DFT results

We ran r2SCAN+rVV10 on B3-type ZnO:Hf with cation-site occupancies of 2.08% Hf and 2.08% compensating vacancies (zero external stress, random alloy modelled by one Zn46HfO48 SQS) and found that its cell volume per cation is 23.53 Å^3.
When Hf0.5Zr0.5O2:Sr (Pca2₁, 3.12% cation-site substitution, 1.56% of O sites vacant for charge balance) (Zr16Hf15SrO63 SQS (one configuration), (001) film strained biaxially by 0%, collective polarization reversal, o-t-o path) is calculated with r2SCAN+rVV10, the volume per cation site (TS) is 33.81 Å^3 and the theoretical band-gap energy (at the transition state) is 4.2 eV.